With HSE06, we obtain for Al3 Hf1 Ti2 Zr1 (Amm2, no. 38) (remark: doubtful: it includes the strain energy of another functional's geometry) an energy of mixing from Hf2Ti2Al3 and Zr2Ti2Al3 in the P6/mmm structure of 0.351 meV/atom. With PBEsol+DMFT, we obtain for MnGaGe (P4/nmm) a largest lasting moment of a d shell in the paramagnet of 1.816 μB and a largest instantaneous moment of a d shell of 2.515 μB. Calculations on VNbO4 (P-421m) with vdW-DF yield a density of states within about 0.4 eV of the Fermi level of 0.397 states/eV per atom, a spin polarisation near the Fermi level of 97.53 % and a largest spin moment on one atom of 1.719 μB. With HSE12s, we obtain for HfFe4Ge2 (P42/mnm) a calculated band gap of 0.0 eV.